Calculated properties

formula & symmetry & case & functional & remark & lattice relaxation energy in charge state 0, starting from the relaxed structure of charge state -1 [eV] & Huang–Rhys factor for lattice relaxation after the charge-state change -1 → 0, evaluated in charge state 0 & 1D effective phonon energy ħΩ, charge 0, 0/-1 CCD [meV] & lattice relaxation energy in charge state -1, starting from the relaxed structure of charge state 0 [eV] & Huang–Rhys factor for lattice relaxation after the charge-state change 0 → -1, evaluated in charge state -1 & 1D effective phonon energy ħΩ, charge -1, 0/-1 CCD [meV] \\
\hline
HZO & Pc, #7 & $\mathrm{V_{O}}$–$\mathrm{Sc_{Hf}}$ center, O site, 2 Hf + 2 Zr neighbours at a mean 2.19 Å, net moment 1 μB at charge 0 and 0 μB at charge -1, metastable form at charge 0 & r²SCAN & such values missed their lab check & 0.86 & 23 & 30 & 0.81 & 21 & 30 \\